First-principles data

* FeSi-type AuBe, substitutional Ag impurity at the Au site, 1 in 16: r²SCAN (remark: doubtful) density of states within about 0.4 eV of the Fermi energy 0.209 states/eV per atom